Computed values

With r2SCAN+rVV10, we obtain for Cu2MgGeSe4 (No. 121) a calculated direct band gap of 0.49 eV.

Calculations on Lu3O (No. 164) with r²SCAN yield a V/N of 24 A^3/atom.